Computed values

Ni$_3$S$_2$ (10-11) [R32]/K$_2$S$_3$ (100) [Cmc2$_1$] by r2SCAN+rVV10 with HSE06 band edges (remark: this method failed a lab check: a barrier's change between two metals on one substrate) => barrier height Φ$_{Bn}$ 1.15 eV, barrier height Φ$_{Bp}$ 1.22 eV
Ra (111) [Im-3m]/InN (0001)A [P6$_3$mc] junction by r2SCAN+rVV10 (remark: this method failed a lab check: work of separation) => ideal work of separation 1.93 J m-2
I-42d CuAlSe2(110) on I-42d CuInS2(110), fit 2 by r2SCAN+rVV10 (remark: this method missed its lab check) => CBO (CuAlSe$_2$ relative to CuInS$_2$) 1.19 eV
AlInN$_2$ (010) [Pmc2$_1$] [wurtzite (10-10)]/CaO$_2$ (001) [I4/mmm] junction by r2SCAN+rVV10 => ideal work of separation 1.00 J m-2, minimum distance across the interface d$_{min}$ 2.36 Å, interfacial dipole 0.95 eV
CaTi$_2$O$_4$ (001) [Cmcm]/MgWO$_4$ (010) [P2/c] junction by r2SCAN+rVV10 (remark: this method failed a lab check: work of separation) => ideal work of separation 1.62 J m-2
BaSr in contact with SiO$_2$ by r2SCAN with HSE06 band edges (remark: a learned potential made the glass; doubtful) => barrier height Φ$_{Bp}$ 6.355 eV
MoS$_2$ (0001) [R3m] on NaScO$_2$ (0001) [R-3m] by r2SCAN+rVV10 with HSE06 band edges => VBO (MoS$_2$ relative to NaScO$_2$) -0.34 eV, CBO (MoS$_2$ relative to NaScO$_2$) -4.72 eV
Pd$_2$Si (0001) [P-62m]/MoS$_2$ (0001) [P6$_3$/mmc] junction by r2SCAN+rVV10 (remark: this method failed a lab check: work of separation) => ideal work of separation 1.15 J m-2
junction between MgSe and In$_{0.25}$Al$_{0.75}$P$_{0.5}$Sb$_{0.5}$, coherently strained to (110)-oriented InP by HSE06+SOC => VBO (MgSe relative to In$_{0.25}$Al$_{0.75}$P$_{0.5}$Sb$_{0.5}$) -1.971 eV, calculated energy gap of MgSe 3.533 eV, calculated energy gap of In$_{0.25}$Al$_{0.75}$P$_{0.5}$Sb$_{0.5}$ 1.459 eV
largely disordered AgZn on amorphous Al2O3 with 4.5 O/nm² between them by r²SCAN (remark: a learned potential made the glass; this method failed its lab check) => effective work function (EWF) 5.447 eV
Zr (0001) bonded to BiOCl (001) by r2SCAN+rVV10 (remark: this method failed its lab check) => ideal work of separation 1.78 J m-2, work of adhesion W$_{ad}$ (at most 2γ_metal) 1.78 J m-2, contact angle 95 °
HoTe (100) [Fm-3m]/Sr$_3$Ti$_2$O$_7$ (001) [I4/mmm] by r2SCAN+rVV10 with HSE06 band edges (remark: this method failed a lab check: a barrier's change between two metals on one substrate; 4f levels left out) => barrier height Φ$_{Bn}$ -0.02 eV, barrier height Φ$_{Bp}$ 3.47 eV